rhombohedral Hg2 Mg2 S3 Se1 [R3m], using the Mg$_2$Cd$_2$S$_3$Se cell parameters / DFT-HSE06 / theoretical energy band gap: 1.14 eV
tetragonal Au1 Ca2 Cu1 [P4/mmm] / DFT-r2SCAN / theoretical energy band gap: 0.00 eV
tetragonal Ge1 Sc1 Y1 [P4/nmm] / HISS+SOC / theoretical energy band gap: 0.00 eV
face-centered cubic Ir, -1.5% strain applied along the [111] axis / r2SCAN+D3(BJ) / theoretical energy band gap: 0.00 eV; vs observed: unstrained Ir (fcc, Fm-3m): band gap = 0 eV (a metal, no gap)